Relaxed structures from a DFT study of Zn on Hf's site near the interface of amorphous HfO2 on amorphous InGa3Zn2O8

They can include metastable forms and reference structures, such as a clean host or a free molecule. Learned potentials proposed many of the starting structures, and made any amorphous part.

A periodic cell (Ga30Hf39In10O160Zn21, charge -2), relaxed in r2SCAN:
260
Lattice="11 0 0 0 11 0 0 0 25.96" pbc="T T T"
O 6.224 8.418 0.026
Ga 0.851 4.848 0.151
O 0.63 1.34 0.376
Ga 1.789 9.367 0.543
O 4.495 5.749 0.745
O 4.277 10.983 0.669
O 0.448 8.118 0.846
O 10.262 5.843 0.922
O 3.411 8.451 0.914
Zn 4.774 1.882 0.974
In 9.751 2.436 1.093
O 7.701 9.96 1.304
O 1.813 5.518 1.641
Zn 7.292 0.848 1.7
O 7.169 5.85 1.705
Zn 7.068 7.969 1.77
In 9.786 9.794 1.812
O 1.05 10.379 1.94
Ga 1.407 1.293 2.125
O 6.222 2.607 2.132
Zn 5.703 4.56 2.063
Ga 4.501 9.762 2.087
O 3.16 2.026 2.17
Ga 0.492 6.774 2.244
O 0.593 3.034 2.381
O 8.998 7.765 2.352
O 9.349 0.848 2.471
O 8.9 3.723 2.549
Ga 8.877 5.612 2.538
In 3.458 6.757 2.459
Zn 2.614 3.844 2.671
O 5.231 8.069 2.849
O 5.778 0.045 2.983
O 1.696 7.844 3.148
O 4.232 4.879 3.354
O 10.585 5.795 3.54
O 3.346 10.153 3.477
Zn 7.558 2.857 3.619
Zn 4.059 1.001 3.694
Ga 1.5 9.657 3.723
Ga 0.156 4.068 3.887
O 10.308 9.626 3.971
O 1.173 0.75 4.063
O 8.184 6.022 4.316
In 10.088 0.778 4.516
O 1.894 4.287 4.538
In 9.065 7.932 4.503
Ga 6.759 10.649 4.472
Ga 5.472 7.853 4.699
O 7.111 8.878 4.682
O 3.492 6.884 4.843
O 8.026 0.978 4.941
O 10.247 2.948 5.025
O 6.579 3.567 5.058
Ga 3.477 5.029 5.142
O 3.674 1.965 5.251
Ga 7.24 5.152 5.602
O 1.62 9.314 5.581
O 5.918 6.415 5.72
O 5.878 0.24 5.971
In 1.907 1.211 6.019
Ga 2.774 8.022 6.085
Zn 5.073 2.869 6.157
O 4.586 8.683 6.297
O 9.757 7.878 6.457
O 10.838 0.327 6.578
Zn 0.018 9.316 6.703
Ga 7.474 1.1 6.799
Ga 10.458 3.381 6.801
O 4.075 4.506 6.81
Ga 4.766 10.356 7.101
O 10.603 5.147 7.186
O 1.092 2.656 7.301
O 7.994 5.105 7.308
Zn 5.684 7.25 7.399
O 3.061 10.999 7.385
O 6.315 2.33 7.542
O 9.121 2.309 7.578
Ga 9.15 6.562 7.608
O 2.087 7.413 7.67
O 8.372 10.701 7.71
Zn 0.984 5.859 8.206
O 7.43 7.609 8.213
Ga 9.919 0.648 8.252
O 0.469 9.756 8.64
O 5.807 10.321 8.588
Ga 4.259 4.634 8.733
In 7.693 3.503 8.825
Ga 7.503 9.396 8.835
O 4.593 6.67 8.86
Ga 2.242 10.316 8.9
Zn 1.876 2.575 8.977
O 3.844 2.828 9.134
Zn 5.52 1.474 9.181
O 10.268 6.804 9.171
Ga 2.905 7.387 9.407
O 6.024 4.618 9.505
O 2.458 5.436 9.501
O 3.512 9.167 9.576
O 7.377 1.631 9.763
O 1.988 0.739 9.981
Ga 10.787 8.623 9.98
O 9.01 9.198 10.019
O 10.034 1.001 10.087
In 6.368 6.612 10.151
O 8.945 4.045 10.505
O 6.509 8.832 10.509
Ga 9.647 5.775 10.646
O 1.404 7.762 10.566
O 1.359 3.142 10.74
Ga 4.918 9.862 10.687
O 4.88 0.688 10.794
Ga 8.354 0.897 11.065
O 8.212 6.74 11.137
Zn 0.579 0.286 11.199
In 3.357 2.006 11.235
Ga 1.987 4.903 11.306
O 0.132 5.268 11.57
O 3.602 4.039 11.714
Ga 8.08 8.68 11.662
O 5.128 6.668 11.83
O 0.063 9.485 11.812
In 10.553 3.048 11.865
O 8.225 10.492 12.261
Zn 7.858 3.909 12.394
O 4.574 9.374 12.41
O 7.957 1.956 12.545
Ga 1.08 7.965 12.489
Ga 4.787 5.079 12.567
O 10.908 1.211 12.791
O 2.101 6.273 12.796
O 2.777 0.871 12.868
O 6.207 4.146 13.177
Zn 5.718 8.027 13.194
O 9.492 4.247 13.343
O 10.546 7.26 13.34
O 7.62 8.086 13.34
Zn 10.025 10.392 13.365
O 1.124 3.491 13.506
Zn 3.425 10.15 13.638
Hf 0.178 5.352 13.804
O 2.042 8.614 14.012
Hf 7.334 0.933 14.214
Hf 1.554 1.667 14.23
O 4.167 5.281 14.355
Zn 8.863 7.244 14.553
Hf 3.09 6.967 14.714
O 5.677 2.043 14.888
O 4.874 7.948 14.947
O 0.334 10.708 14.896
O 8.719 10.68 14.909
Hf 5.495 4.043 15.19
O 5.922 10.592 15.237
O 8.466 2.199 15.318
O 1.576 5.703 15.317
O 3.06 2.49 15.525
O 9.955 5.72 15.494
O 2.987 10.741 15.451
Zn 8.759 4.13 15.739
O 7.001 5.191 15.695
O 0.56 1.913 15.978
Hf 9.85 0.884 16.116
Hf 4.522 0.898 16.186
O 7.917 7.875 16.152
Hf 1.351 9.48 16.193
Hf 6.13 8.862 16.385
O 2.649 7.804 16.564
O 10.862 7.984 16.653
Hf 0.472 6.016 16.97
O 10.987 3.988 17.101
Hf 1.834 2.957 17.217
O 5.21 4.035 17.176
O 10.236 10.348 17.462
O 5.95 1.26 17.626
O 5.429 7.281 17.587
O 8.348 4.272 17.72
Hf 9.092 8.5 17.721
Hf 6.804 5.633 17.789
O 4.84 9.845 17.771
O 9.423 1.739 17.922
O 3.471 1.819 17.939
O 7.461 9.743 17.864
O 2.087 10.087 17.908
O 2.144 4.879 17.965
Hf 3.622 8.153 18.386
O 1.034 1.752 18.695
O 8.205 6.874 18.685
Hf 5.253 2.849 18.838
Hf 9.92 3.612 18.791
O 10.701 5.792 18.888
O 1.645 7.584 19.041
Hf 6.421 10.99 19.2
Hf 10.092 0.374 19.26
Hf 2.663 0.47 19.355
O 6.086 4.752 19.491
O 10.093 8.484 19.542
O 3.817 6.476 19.635
O 6.918 2.1 19.818
Hf 1.75 5.657 19.85
O 4.64 0.948 20.021
O 3.301 9.455 20.085
O 8.348 10.801 20.111
O 0.775 10.772 20.25
O 0.71 3.936 20.292
O 8.853 4.534 20.294
O 9.836 2.057 20.441
O 4.134 3.45 20.44
Hf 9.429 6.502 20.426
Hf 0.919 8.764 20.527
O 6.121 9.742 20.885
Hf 4.712 5.348 21.133
O 2.371 1.572 21.169
Hf 7.575 3.299 21.275
O 0.353 6.801 21.279
O 8.027 7.686 21.33
Hf 0.563 2.322 21.428
O 2.627 5.605 21.704
Hf 4.371 9.053 21.849
Hf 8.06 9.634 21.791
O 10.207 9.459 21.942
Hf 4.201 2.014 22
O 6.598 4.922 22.018
O 5.263 7.186 22.013
O 2.28 8.438 22.133
O 6.206 2.156 22.522
O 9.096 5.735 22.53
O 4.253 10.963 22.537
O 8.678 2.792 22.913
O 4.205 3.978 22.899
Hf 7.199 6.69 22.956
Hf 1.62 6.762 23.041
O 0.474 3.455 23.087
O 0.399 0.931 23.216
O 7.089 8.749 23.457
O 8.622 10.768 23.484
Hf 10.622 10.165 23.724
Hf 9.68 4.325 23.807
O 3.168 1.71 24.029
O 0.334 8.222 23.966
O 4.235 8.918 24.021
Hf 7.102 2.223 24.4
O 3.072 6.351 24.402
O 0.283 5.791 24.482
O 5.765 5.972 24.48
Hf 1.259 2.153 24.632
Hf 3.924 10.858 24.559
O 6.07 0.33 24.721
Hf 4.122 4.481 24.77
O 8.384 6.765 24.78
O 8.023 3.988 24.997
O 1.919 10.318 24.959
Hf 7.471 9.937 25.127
O 5.421 3.021 25.407
Hf 10.174 7.362 25.366
Hf 4.594 7.454 25.356
O 10.661 3.489 25.502
O 2.31 3.817 25.453
O 9.584 9.439 25.488
Zn 7.213 5.519 25.795
O 8.215 1.338 25.895

A periodic cell (Ga30Hf39In10O160Zn21, charge +1, net moment 1 μB), relaxed in r2SCAN:
260
Lattice="11 0 0 0 11 0 0 0 25.96" pbc="T T T"
Ga 0.874 4.824 0.178
O 0.616 1.302 0.372
Ga 1.821 9.318 0.541
O 4.525 5.714 0.721
O 4.3 10.966 0.655
O 0.589 7.97 0.758
O 10.254 5.809 0.941
O 3.475 8.434 0.897
Zn 4.751 1.875 0.973
In 9.718 2.418 1.078
O 7.657 9.938 1.333
Zn 7.252 0.834 1.715
O 1.829 5.471 1.678
O 7.197 5.847 1.676
Zn 7.083 7.939 1.792
In 9.765 9.808 1.828
O 1.017 10.319 1.924
Zn 5.706 4.565 2.048
Ga 1.387 1.266 2.117
O 6.2 2.606 2.139
Ga 4.504 9.753 2.089
O 3.145 2.001 2.173
Ga 0.504 6.745 2.252
O 9.042 7.78 2.324
O 0.577 3.005 2.384
In 3.465 6.748 2.438
O 9.319 0.84 2.466
Ga 8.897 5.569 2.517
O 8.876 3.687 2.554
Zn 2.634 3.817 2.696
O 5.236 8.057 2.855
O 5.763 0.045 3.001
O 1.7 7.83 3.145
O 4.244 4.893 3.371
O 3.334 10.141 3.466
Zn 7.526 2.841 3.627
O 10.583 5.771 3.551
Zn 4.036 0.989 3.699
Ga 1.495 9.637 3.723
Ga 0.173 4.048 3.884
O 10.294 9.626 3.993
O 1.166 0.73 4.056
O 8.155 6.034 4.268
In 10.075 0.783 4.495
In 9.054 7.929 4.487
Ga 6.739 10.634 4.487
O 1.906 4.253 4.566
Ga 5.439 7.859 4.71
O 7.093 8.867 4.702
O 8.009 0.972 4.932
O 3.475 6.901 4.875
O 10.252 2.944 5.036
O 6.615 3.523 5.136
Ga 3.47 5.05 5.158
O 3.679 1.943 5.273
Ga 7.213 5.174 5.547
O 1.621 9.316 5.591
O 5.881 6.409 5.718
O 5.873 0.236 6.002
In 1.888 1.232 6.014
Ga 2.76 8.024 6.128
Zn 5.044 2.889 6.174
O 4.576 8.69 6.356
O 9.732 7.884 6.457
O 10.801 0.315 6.551
Zn 0.008 9.306 6.669
Ga 7.449 1.137 6.761
Ga 10.438 3.384 6.803
O 4.06 4.517 6.848
Ga 4.73 10.383 7.124
O 1.042 2.628 7.34
O 10.534 5.132 7.287
O 7.935 5.185 7.272
O 3.025 0.023 7.406
Zn 5.652 7.219 7.408
O 6.284 2.324 7.606
O 9.061 2.309 7.559
Ga 9.126 6.598 7.624
O 2.038 7.423 7.711
O 8.286 10.761 7.771
Ga 9.913 0.616 8.197
O 7.395 7.64 8.228
Zn 0.936 5.872 8.253
O 0.397 9.799 8.65
In 7.691 3.616 8.686
O 5.744 10.422 8.661
Ga 4.203 4.67 8.776
Ga 7.459 9.416 8.836
O 4.546 6.663 8.892
Ga 2.182 10.344 8.904
Zn 1.74 2.646 9.051
Zn 5.442 1.593 9.212
O 3.772 2.863 9.18
O 10.208 6.87 9.222
Ga 2.85 7.393 9.447
O 6.003 4.633 9.59
O 2.372 5.457 9.587
O 3.447 9.183 9.588
O 1.931 0.771 9.991
O 9.915 1.001 10.018
Ga 10.729 8.667 10.001
O 7.156 2.054 10.111
O 8.962 9.317 10.078
In 6.34 6.652 10.181
O 8.854 4.161 10.444
O 6.452 8.841 10.475
O 1.342 7.812 10.612
Ga 4.901 9.918 10.58
Ga 9.565 5.852 10.703
O 4.823 0.747 10.8
O 1.19 3.147 10.82
Ga 8.337 0.963 11.018
Zn 0.465 0.426 11.156
O 8.164 6.871 11.192
In 3.258 2.037 11.253
Ga 1.849 4.855 11.398
Zn 7.248 3.518 11.571
O 3.532 4.067 11.737
O 10.967 5.289 11.742
Ga 7.998 8.83 11.654
O 5.061 6.75 11.857
O 0.037 9.565 11.853
In 10.29 3.161 12.185
O 7.803 10.682 12.216
O 4.628 9.486 12.363
O 8.362 2.137 12.509
Ga 4.741 5.114 12.54
Ga 1.107 8.03 12.509
O 10.966 1.261 12.831
O 2.087 6.305 12.834
O 2.82 0.916 12.933
O 6.261 4.207 12.973
Zn 5.708 8.094 13.157
O 7.602 8.246 13.347
O 1.174 3.627 13.467
O 10.583 7.38 13.459
Zn 10.294 10.396 13.459
Zn 3.49 10.22 13.626
O 9.607 4.355 13.894
Hf 0.258 5.482 13.955
O 2.144 8.646 14.004
Hf 7.446 0.857 14.127
Hf 1.566 1.82 14.193
O 4.329 5.308 14.38
Zn 8.918 7.464 14.541
O 5.77 2.068 14.691
Hf 3.186 6.959 14.708
O 8.907 10.663 14.785
O 4.918 8.024 14.923
O 0.518 10.799 14.985
Hf 5.764 4.067 15.059
O 8.482 2.13 15.347
O 6.102 10.654 15.27
O 1.709 5.699 15.394
O 3.087 2.498 15.465
O 3.275 10.657 15.506
Zn 8.977 4.118 15.729
O 7.25 5.184 15.704
O 10.111 6.085 15.733
O 0.543 2.062 15.927
Hf 9.922 0.911 16.134
Hf 4.623 1.06 16.098
O 7.941 7.96 16.117
Hf 1.579 9.532 16.134
Hf 6.149 8.915 16.422
O 2.704 7.745 16.588
O 10.975 8.133 16.639
O 5.336 3.89 17.002
O 0.062 4.178 16.994
Hf 1.904 3.056 17.148
Hf 0.757 6.251 17.122
O 5.447 7.214 17.515
O 10.114 10.407 17.521
O 5.949 1.211 17.621
O 8.443 4.292 17.721
Hf 9.124 8.537 17.715
Hf 6.833 5.683 17.771
O 9.506 1.825 17.926
O 3.497 1.869 17.885
O 4.926 9.729 17.943
O 7.475 9.721 17.906
O 2.095 10.191 17.875
O 2.239 4.886 18.064
Hf 3.678 8.108 18.441
O 8.221 6.894 18.648
O 1.051 1.974 18.656
Hf 5.278 2.858 18.801
Hf 10.161 3.63 18.781
O 10.768 5.786 18.878
O 1.64 7.539 18.956
Hf 6.373 10.943 19.23
Hf 10.009 0.421 19.298
Hf 2.641 0.559 19.328
O 5.983 4.814 19.358
O 10.132 8.451 19.519
O 3.833 6.543 19.729
O 6.908 2.101 19.809
Hf 1.771 5.654 19.95
O 4.611 0.932 20.001
O 8.749 4.522 20
O 3.207 9.451 20.086
O 0.746 10.829 20.168
O 8.317 10.804 20.153
O 4.159 3.435 20.419
O 0.653 3.981 20.372
Hf 9.469 6.486 20.364
O 9.8 2.119 20.498
Hf 0.96 8.802 20.511
O 6.126 9.706 20.94
Hf 4.75 5.301 21.142
O 2.351 1.626 21.161
Hf 7.705 3.2 21.282
O 0.401 6.822 21.255
O 8.103 7.653 21.326
Hf 0.541 2.32 21.526
O 2.656 5.576 21.758
Hf 8.088 9.597 21.825
O 6.649 4.848 21.911
Hf 4.351 9.022 21.855
O 10.265 9.494 21.914
Hf 4.22 1.996 21.991
O 5.32 7.148 22.026
O 2.276 8.433 22.15
O 9.14 5.492 22.268
O 6.255 2.119 22.478
O 4.21 10.937 22.508
O 4.26 3.952 22.886
Hf 7.23 6.607 22.878
O 8.707 2.759 22.992
O 0.478 3.464 23.142
Hf 1.633 6.749 23.075
O 0.421 0.919 23.221
O 7.244 8.635 23.51
O 8.659 10.733 23.502
Hf 10.652 10.144 23.736
Hf 9.636 4.374 23.892
O 0.288 8.182 23.938
O 3.175 1.695 24.022
O 4.3 8.898 24.004
Hf 7.106 2.154 24.396
O 5.822 5.921 24.449
O 3.117 6.343 24.396
O 0.324 5.772 24.505
Hf 3.92 10.839 24.546
O 8.573 6.38 24.576
O 6.064 0.269 24.659
Hf 1.267 2.156 24.656
Hf 4.144 4.447 24.769
O 1.924 10.261 24.944
O 8.038 3.853 25.114
Hf 7.487 9.927 25.151
Hf 4.656 7.422 25.335
O 5.419 2.969 25.39
Hf 10.185 7.334 25.382
O 10.676 3.473 25.524
O 2.335 3.799 25.467
O 9.587 9.37 25.527
Zn 7.221 5.447 25.78
O 8.188 1.212 25.895
O 6.334 8.32 25.956

A periodic cell (Ga30Hf39In10O160Zn21, charge +2), relaxed in r2SCAN:
260
Lattice="11 0 0 0 11 0 0 0 25.96" pbc="T T T"
Ga 0.881 4.817 0.183
O 0.621 1.298 0.371
Ga 1.826 9.313 0.542
O 4.536 5.708 0.716
O 4.308 10.965 0.653
O 0.587 7.97 0.766
O 10.26 5.804 0.942
O 3.482 8.431 0.892
Zn 4.752 1.874 0.976
In 9.722 2.415 1.081
O 7.652 9.934 1.331
Zn 7.248 0.827 1.719
O 1.84 5.467 1.677
O 7.204 5.846 1.672
Zn 7.09 7.933 1.79
In 9.777 9.802 1.827
O 1.025 10.318 1.923
Ga 1.391 1.265 2.12
O 6.211 2.599 2.14
Zn 5.714 4.561 2.055
Ga 4.508 9.752 2.088
O 3.149 2 2.174
Ga 0.518 6.738 2.256
O 9.027 7.782 2.32
O 0.575 3.004 2.382
In 3.475 6.748 2.441
O 9.311 0.831 2.463
Ga 8.903 5.565 2.521
O 8.87 3.683 2.552
Zn 2.642 3.817 2.699
O 5.243 8.057 2.851
O 5.771 0.047 2.998
O 1.71 7.83 3.14
O 4.253 4.893 3.37
O 10.587 5.769 3.549
O 3.342 10.14 3.466
Zn 7.537 2.828 3.642
Zn 4.037 0.987 3.704
Ga 1.5 9.636 3.724
Ga 0.179 4.046 3.89
O 10.294 9.619 3.984
O 1.165 0.728 4.053
O 8.157 6.031 4.266
In 10.073 0.777 4.497
In 9.049 7.93 4.49
Ga 6.738 10.636 4.493
O 1.914 4.253 4.561
Ga 5.437 7.864 4.712
O 7.092 8.869 4.7
O 8.006 0.976 4.933
O 3.474 6.904 4.874
O 10.248 2.944 5.032
O 6.608 3.524 5.134
Ga 3.476 5.054 5.16
O 3.673 1.94 5.275
Ga 7.209 5.176 5.545
O 1.618 9.317 5.59
O 5.88 6.413 5.716
O 5.869 0.238 6.003
In 1.88 1.224 6.018
Ga 2.757 8.026 6.129
Zn 5.04 2.887 6.174
O 4.572 8.691 6.356
O 10.794 0.312 6.547
O 9.725 7.886 6.459
Zn 0.008 9.303 6.673
Ga 7.448 1.134 6.769
Ga 10.427 3.382 6.803
O 4.062 4.517 6.847
Ga 4.726 10.382 7.128
O 1.032 2.626 7.335
O 10.52 5.131 7.289
O 7.921 5.189 7.274
O 3.019 0.022 7.411
Zn 5.646 7.218 7.41
O 6.272 2.322 7.606
O 9.051 2.305 7.559
Ga 9.111 6.602 7.625
O 2.023 7.435 7.711
O 8.282 10.757 7.781
Ga 9.912 0.61 8.201
Zn 0.92 5.879 8.249
O 7.383 7.644 8.24
In 7.681 3.616 8.683
O 0.378 9.818 8.657
O 5.737 10.422 8.664
Ga 4.2 4.675 8.775
O 4.532 6.662 8.891
Ga 7.444 9.42 8.852
Ga 2.174 10.351 8.911
Zn 1.73 2.657 9.046
Zn 5.435 1.58 9.208
O 3.758 2.874 9.181
O 10.189 6.878 9.221
Ga 2.832 7.4 9.449
O 5.997 4.633 9.601
O 2.349 5.475 9.593
O 3.435 9.186 9.596
O 1.92 0.781 9.996
O 9.902 1.008 10.025
Ga 10.708 8.673 10
O 7.147 2.048 10.104
O 8.947 9.326 10.105
In 6.321 6.66 10.186
O 8.843 4.161 10.445
O 6.438 8.85 10.494
O 1.315 7.834 10.616
Ga 4.881 9.918 10.61
Ga 9.539 5.862 10.699
O 4.808 0.749 10.796
O 1.153 3.164 10.804
Ga 8.317 0.947 11.014
Zn 0.452 0.422 11.152
In 3.252 2.042 11.245
O 8.142 6.874 11.203
Ga 1.82 4.87 11.392
Zn 7.222 3.514 11.56
O 3.491 4.069 11.741
O 10.938 5.301 11.744
Ga 7.982 8.826 11.682
O 5.051 6.742 11.865
O 0.024 9.587 11.887
In 10.271 3.158 12.121
O 7.778 10.686 12.236
O 4.588 9.464 12.378
O 8.347 2.135 12.496
Ga 4.716 5.108 12.528
Ga 1.082 8.047 12.515
O 10.959 1.278 12.825
O 2.058 6.328 12.832
O 2.812 0.948 12.948
O 6.218 4.171 12.967
Zn 5.695 8.093 13.171
O 7.594 8.241 13.378
O 1.137 3.648 13.451
O 10.559 7.385 13.461
Zn 10.3 10.439 13.483
Zn 3.476 10.24 13.631
O 9.53 4.357 13.833
Hf 0.214 5.487 13.948
O 2.101 8.671 14.028
Hf 7.436 0.883 14.115
Hf 1.541 1.851 14.184
O 4.275 5.293 14.37
Zn 8.908 7.418 14.559
O 5.752 2.056 14.698
Hf 3.159 6.966 14.692
O 8.917 10.722 14.799
O 4.898 8.011 14.937
Hf 5.718 4.069 15.046
O 0.543 10.917 15.037
O 8.471 2.193 15.337
O 6.117 10.649 15.268
O 1.673 5.711 15.379
O 3.06 2.451 15.498
O 3.294 10.628 15.52
O 7.164 5.258 15.639
Zn 8.934 4.236 15.659
O 10.065 5.976 15.712
O 0.469 2.212 15.903
Hf 4.647 1.023 16.116
Hf 9.899 0.977 16.148
O 7.953 7.962 16.127
Hf 1.569 9.545 16.14
Hf 6.153 8.907 16.41
O 2.677 7.727 16.586
O 10.982 8.165 16.64
O 5.353 3.875 17.004
O 0.203 4.145 17.136
Hf 0.752 6.303 17.09
Hf 1.948 3.015 17.191
O 5.46 7.213 17.523
O 10.118 10.44 17.513
O 5.992 1.202 17.626
O 8.528 4.335 17.556
Hf 6.855 5.689 17.744
Hf 9.137 8.554 17.714
O 3.544 1.843 17.914
O 9.488 1.844 17.949
O 4.929 9.737 17.917
O 7.48 9.716 17.904
O 2.14 10.13 17.893
O 2.283 4.894 18.049
Hf 3.681 8.115 18.422
O 1.077 1.838 18.617
O 8.233 6.898 18.64
Hf 5.316 2.846 18.801
Hf 10.104 3.629 18.799
O 10.775 5.795 18.85
O 1.646 7.533 18.958
Hf 6.414 10.943 19.238
Hf 10.065 0.423 19.298
Hf 2.682 0.514 19.341
O 6.019 4.809 19.34
O 10.143 8.45 19.519
O 3.836 6.511 19.7
O 6.946 2.098 19.814
Hf 1.781 5.649 19.937
O 4.65 0.916 20.018
O 8.735 4.538 20.007
O 3.247 9.423 20.093
O 8.363 10.796 20.146
O 0.782 10.801 20.192
O 0.684 3.949 20.311
O 4.193 3.424 20.414
Hf 9.468 6.492 20.352
O 9.825 2.125 20.5
Hf 0.97 8.784 20.525
O 6.157 9.707 20.949
O 2.373 1.627 21.147
Hf 4.759 5.29 21.133
O 0.405 6.799 21.25
Hf 7.718 3.203 21.296
O 8.117 7.651 21.328
Hf 0.566 2.324 21.529
O 2.666 5.567 21.744
Hf 8.116 9.598 21.823
O 6.653 4.846 21.91
Hf 4.378 9.019 21.86
O 10.288 9.476 21.923
Hf 4.237 1.988 21.99
O 5.329 7.141 22.011
O 2.292 8.416 22.151
O 9.144 5.482 22.265
O 6.269 2.122 22.483
O 4.219 10.933 22.51
O 4.267 3.948 22.881
Hf 7.234 6.604 22.875
O 8.719 2.759 23.004
O 0.493 3.472 23.134
Hf 1.642 6.735 23.075
O 0.435 0.919 23.216
O 7.258 8.632 23.508
O 8.68 10.729 23.503
Hf 10.677 10.138 23.743
Hf 9.643 4.37 23.907
O 0.305 8.172 23.945
O 3.184 1.691 24.023
O 4.316 8.892 24.006
Hf 7.108 2.149 24.403
O 5.833 5.92 24.444
O 3.13 6.337 24.391
O 0.332 5.765 24.51
Hf 3.924 10.833 24.547
O 8.587 6.361 24.566
O 6.072 0.264 24.652
Hf 1.276 2.151 24.657
Hf 4.149 4.44 24.767
O 1.924 10.254 24.941
O 8.051 3.839 25.136
Hf 7.498 9.925 25.141
Hf 4.663 7.416 25.338
O 5.426 2.965 25.39
Hf 10.194 7.329 25.384
O 10.685 3.465 25.523
O 2.342 3.795 25.466
O 9.595 9.365 25.53
Zn 7.224 5.438 25.778
O 8.185 1.194 25.904
O 6.354 8.311 25.955
